DFT results

Formula, Symmetry, Case, Theory, Work function φ [eV]
Pt₂La₃Ge₄(0 1 0) surface, "C2/m, No. 12", 6.5 Å thick film, r2SCAN, 3.7
NiLaGe(1 0 0) surface, "P4/nmm, No. 129", 4.2 Å thick film, r2SCAN, 2.7
Sc5Bi, Cmmm, "(100) surface, 8.9 Å film", r2SCAN+SOC, 3.1
Al₄PdIr₂La(10-10) surface, "R-3m, No. 166", 6.1 Å thick film, BLYP, 2.7